quartz (silica) [P3_221, no. 154], vacancy-S pair (VO–SO), net magnetization 1 μB (q = +1), 0 μB (q = 0), metastable geometry for q = +1 by r²SCAN (remark: one charge is never the lowest (negative U); such values missed their lab check) -> Franck–Condon relaxation energy in charge state +1 after a vertical transition from charge state 0 0.84 eV, Huang–Rhys factor S for relaxation in charge state +1 from the geometry of charge state 0 16, 1D effective phonon energy ħΩ, charge +1, +1/0 CCD 37 meV, Franck–Condon relaxation energy in charge state 0 after a vertical transition from charge state +1 1.01 eV, Huang–Rhys factor S for relaxation in charge state 0 from the geometry of charge state +1 18, 1D effective phonon energy ħΩ, charge 0, +1/0 CCD 43 meV
a-InGaZnO (In:Ga:Zn = 1:1:2), Zn atom (bonded to 4 O; 2.72 Å from the defect) at interstitial H (charge -1; as H on metal; nearest metals Ga at 1.6 Å, Zn at 2.1 Å, Ga at 2.6 Å, Zn at 2.7 Å and Ga at 3.1 Å) by LAK on r²SCAN geometries (remark: such values missed their lab check; a learned potential made the glass; usually not the lowest form at this charge) -> ⁶⁷Zn quadrupolar coupling constant C_Q 24.0 MHz
the aqueous equilibrium [Cd(C6H5N3)(H2O)5]²⁺ ⇌ [Cd(C6H4N3)(H2O)5]⁺ + H⁺, ligand, in any protonation state: benzotriazole by PBE0-D3(BJ)/SMD//B3LYP-D4 with 12 explicit outer waters (remark: the same calculation in ωB97M-V/SMD missed its lab check; the method's mean absolute error on like measurements is 2.2 log units) -> −log Ka at 25 °C 5.7
vacancy-compensated Dy-doped Hf0.5Zr0.5O2 in the antipolar Pbca structure, 6.25% Dy on cation sites, 1.56% V_O on O sites, zero stress, one Hf15Zr15Dy2O63 special quasirandom structure (SQS) by r²SCAN+rVV10 -> ECN of O 3.4, mean bond length of oxygen atoms 2.142 Å
elementary step CH3CHC(O)CHCHCHCH* + O* → CH3CHC(O)CHCHCHC* + OH* on Rh(111) by rev-vdW-DF2 -> C–H distance in the transition state, breaking bond 1.43 Å, length of the forming H-O bond in the transition state 1.25 Å, imaginary frequency of the transition state (magnitude, rigid slab) 1679 cm-1, net QTAIM charge on the adsorbate in the transition state -1.26 e, ΔZPE‡ (forward) -0.15 eV
gaseous GaCl2(dmae), name: dichloro(2-dimethylaminoethoxo)gallium by ωB97M-V//ωB97X-D3(BJ) -> positive-ion energy change on relaxing from the neutral's geometry -0.62 eV
gas-phase reaction [Bi(OH)3]2 → 2 Bi(OH)3 by a collision-limit estimate on CCSD(T)//PBE0-D3(BJ) (remark: not checked against measurements) -> log10 of an upper bound on the high-pressure rate constant in s⁻¹ at 200 °C 9.4, log10 of an upper bound on the high-pressure rate constant in s⁻¹ at 300 °C 11.1, log10 of an upper bound on the high-pressure rate constant in s⁻¹ at 400 °C 12.3
c-silicon, Mg interstitial (Mg_i), [defect] = 1×10²⁰ cm⁻³, q = +2, ignoring scattering from mobile carriers by HSE06 (partly with r²SCAN force constants) + T-matrix and Boltzmann transport (remark: the same calculation in r2SCAN missed its lab check on dopants that give free carriers) -> lattice thermal conductivity at 300 K with defect scattering from force-constant changes only (defect mass neglected) 131 W/(m K)
gaseous As(OH)2⁻, singlet, anion of: dihydroxoarsenic by ωB97X-D3(BJ) -> zero-point energy EZP 0.736 eV, lowest vibrational frequency in the harmonic approximation 227 cm-1, highest ν_harm 3894 cm-1
InGaZnO4 (IGZO) [P2/m, no. 10], N interstitial (N_i), Ga and Zn ordered in rows, charge +2, spin 1/2, about Cs symmetry, nucleus: N with 2 O at 1.33 to 1.36 Å and 1 In at 2.20 Å, part of the defect and with the most spin by DD-PBE0 on HSE06 geometries -> isotropic ¹⁴N hfcc 45.4 MHz, dipolar hyperfine coupling T of ¹⁴N (A∥ = A_iso + 2T) 42.2 MHz, CQ(¹⁴N) 5.19 MHz, spin-up minus spin-down electron count in the atom's Voronoi cell 0.675 electrons
gaseous SnMe3(NSi2H6), name: (disilylamido)trimethyltin by PBE0-D3(BJ)//ωB97X-D3(BJ) (remark: not checked against measurements; the ion is at best metastable) -> adiabatic electron affinity 0.02 eV, vertical detachment energy of the anion 1.80 eV
gaseous Ru(cymene)(chd), chd: 1,3-cyclohexadiene, cymene: p-cymene by ωB97M-V//PBE0-D3(BJ) -> ground-state spin multiplicity 1
the gas-phase dissociative ionization e⁻ + SiH2(NEtMe) → SiH(NEtMe) + H⁺ + 2 e⁻ by CCSD(T)//ωB97X-D3(BJ) (remark: not checked against measurements) -> 0 K thermochemical threshold energy 15.71 eV
lithium- and zirconium-codoped wurtzite GaN, with 4.17% and 8.33% of cation sites occupied, respectively, zero stress, one Ga42Zr4Li2N48 special quasirandom structure (SQS) by HSE (remark: not checked against measurements) -> thickness coupling coefficient kt² 3.2 %
the gas-phase dissociative electron attachment e⁻ + HfCpBr → HfCp + Br⁻ by r²SCAN-D4//ωB97X-D3(BJ) (remark: not checked against measurements; a ground state's spin is unsure) -> 0 K thermochemical threshold energy 1.60 eV
gaseous Al(vinyl)3⁻, doublet, anion of: trivinylaluminium by ωB97X-D3(BJ) -> Hirshfeld atomic charge of Al 0.16 e, Hirshfeld charge on each vinyl ligand -0.39 e, Hirshfeld spin density on Al 0.67, Hirshfeld spin population on each vinyl ligand 0.11